First-principles data

crystal; space group; case; method; calculated E_g^dir [eV]
Al2AsSb; R3m; (11-20) surface, 10.4 Å film; revTPSS; 1.003